DFT-PBEsol gives I(Te) (5-fold site) in Ge2 Sb1 Te4 in P-1 (1 out of 20) a mean density of states in a window of roughly ±0.4 eV centred on E_F of 0.344 states/eV per atom.
HSE12s predicts that Co1 Ge1 Ni1 Zn1 in F-43m has a calculated band gap of 0.00 eV.
r²SCAN+D3(BJ) gives Pt2CuAl6 in Immm a mean density of states in a window of roughly ±0.4 eV centred on E_F of 0.375 states/eV per atom.
optB88-vdW gives P1 Pd2 Sn1 in Pnma a mean density of states in a window of roughly ±0.4 eV centred on E_F of 0.314 states/eV per atom.
DFT-PBEsol predicts that the Cu2 In1 Sc2 (100) surface in P4/mbm (slab thickness = 3.6 Å) has a mean density of states in a window of roughly ±0.2 eV centred on E_F of 1.142 states/eV per atom.
rev-vdW-DF2 gives a neutral Sn-on-Pd antisite (11-fold site) in Pd5SnSe in P4/mmm (28-atom cell) a mean density of states in a window of roughly ±0.4 eV centred on E_F of 0.526 states/eV per atom.
MACE-MPA-0 (machine-learned potential) gives Ge1 Mn1 Ni4 Si5 in Cm a formation energy per atom of -0.24 eV/atom.
DFT-PBEsol predicts that N(O) (site 2 of 9) in O9 S2 U1 in P-1 (doped with 2.78% nitrogen) has a calculated largest gap near E_F of 1.377 eV and a calculated energy gap between occupied and unoccupied states of 0.862 eV.